The (110) surface of GeNiSi [F-43m] (7.8 Å film) was studied in PBE, where its vacuum work function equals 4.50 eV.
The (11-20) facet of ZrBeSi [No. 194] (9.3-Å-thick slab) was studied in WC (remark: doubtful: it includes the strain energy of another functional's geometry), where its surface energy γ equals 2.52 J/m2.